trigonal Al8YCa3 (space group No. 156), Ti(Ca) center (next to 12 Al and 4 Ca), 1/9 substitution by r2SCAN+D3(BJ) → ΔE_sub 0.80 eV
orthorhombic AgCaSb (010) surface (space group No. 62), 9.1 Å thick film by DFT-LDA → theoretical band gap 0.32 eV
cubic ordered Hf0.5Zr0.5Ta2 (space group No. 216), Hf(Zr)⁰ center, 24-atom supercell, elemental reference states by BEEF-vdW (remark: doubtful: it includes the strain energy of another functional's geometry) → defect formation enthalpy ΔH_f 0.01 eV
chalcopyrite AlCuTe2, In(Al) center, 1/8 substitution by r2SCAN meta-GGA → theoretical largest gap near E_F 1.319 eV, theoretical gap between the highest occupied and lowest unoccupied levels 1.319 eV; vs measured: undoped AlCuTe2 (I-42d): band gap = 2.06 eV (approximate)
cubic LuRa2SbO6 (space group No. 225), Ba(Ra) center, 7.14% Ba-doped by HSE06 hybrid DFT → theoretical largest gap near E_F 5.139 eV, theoretical gap between the highest occupied and lowest unoccupied levels 5.139 eV
AuPt2Fe, thin (11-20)-oriented layer, thickness ~8 Å, Ag replacing the outermost Au atoms by r2SCAN meta-GGA → electron work function 4.63 eV
trigonal NbS (space group No. 156), Sn(Nb) center, 1/18 substitution by HSE06 hybrid DFT → ΔE_sub 3.90 eV
NbVI6 (space group P-31m), neutral H interstitial, 24-atom cell by DFT-LDA (remark: doubtful: the moment doesn't fit the electron count, so bands are partly filled on this k-mesh) → total magnetic moment per cell 7.641 Bohr magnetons, largest local magnetic moment (spin contribution) 2.123 Bohr magnetons
orthorhombic Ir3MoTi4 (space group No. 69) by PBEsol+DMFT → largest lasting magnetic moment of any d shell in the paramagnetic regime 0.057 Bohr magnetons, largest instantaneous d-shell magnetic moment 1.690 Bohr magnetons, quasi-particle mass in units of the bare band mass 1.076
orthorhombic CaSrNH (space group No. 74) by r2SCAN meta-GGA → elastic-constant Debye temperature T_D 429.6 K
δ′-Ti2N, Sr(Ti) center, 1/20 substitution by SevenNet-0 (machine-learned potential) → ΔE_sub 3.57 eV
InAlPAs (space group Pmm2), (100) surface, 10.2 Å film by DFT (PBEsol) → electron affinity χ 4.40 eV
monoclinic ZnHg6Se3Te4 (space group No. 8), Se(i)⁰ center, 42-atom supercell, elemental reference states by DFT-LDA (remark: doubtful: it includes the strain energy of another functional's geometry) → defect formation enthalpy ΔH_f 1.02 eV
KB2SbO6 (space group R-3) by HSE06 hybrid DFT → theoretical largest gap near E_F 5.536 eV, theoretical gap between the highest occupied and lowest unoccupied levels 5.536 eV
Cd4HgSTe4 (space group R3m), (11-20) surface, 4.5 Å film by HSE06 hybrid DFT → mean nearest-neighbour distance 2.671 Å, slab thickness d between the centres of the outermost atoms 2.929 Å, smallest interatomic separation 2.464 Å
tetragonal AuRh3La2Sb4 (space group No. 115), Au(Sb)⁰ center (site 3 of 3), 30-atom supercell, elemental reference states by DFT (PBEsol) → defect formation enthalpy ΔH_f 1.73 eV
La2Cr4Si3GeC2 (space group I4mm) by r2SCAN meta-GGA → D(E) averaged from about 0.4 eV below to about 0.4 eV above E_F 0.520 states/eV per atom, spin polarization near the Fermi level -5.18 %, largest local magnetic moment (spin contribution) 1.539 Bohr magnetons
cubic GaAgScLa (space group No. 216) by PET-MAD-S 1.6 (machine-learned potential) → average volume per atom 23.5 A^3/atom
trigonal Al4N2PAs (space group No. 156), C(As) center, 1/4 substitution by r2SCAN meta-GGA → D(E) averaged from about 0.4 eV below to about 0.4 eV above E_F 0.093 states/eV per atom
W2RuCuAl4 (space group Pmm2), Zn substituting for Al (next to 6 Al, 2 Cu and 4 W), 1 in 16 by r2SCAN meta-GGA (remark: doubtful: the cells may differ in a second way, such as a distortion that only some of them made, so their differences needn't come from the stated change) → ⟨d⟩ from the doped site to its 12 NNs 2.738 Å, ΔV_atom/V_atom 0.101 %
trigonal AlW2NbN4 (11-20) surface (space group No. 156), 4.5 Å thick film by r2SCAN meta-GGA → specific surface energy 1.54 J/m^2
rhombohedral MoSrF6 (space group No. 148), O(F) center, 4.17% O-doped by r2SCAN meta-GGA → spin polarization near the Fermi level 100 %, total magnetic moment per cell 7 Bohr magnetons, largest local magnetic moment (spin contribution) 1.263 Bohr magnetons
rhombohedral Zn17BeTe18 (space group No. 160) by HSE06 hybrid DFT → theoretical largest gap near E_F 2.292 eV, theoretical gap between the highest occupied and lowest unoccupied levels 2.292 eV
tetragonal Cu4Ag (space group No. 139), Ni(Cu) center (next to 12 Cu), 1/20 substitution by HSE06 hybrid DFT → ΔE_sub 0.18 eV